Computed values

Crystal & Space group & Theory & Volume [Å³ per atom] \\
\hline
WNbS2Se2 & Amm2, orthorhombic & rVV10 & 20.7 \\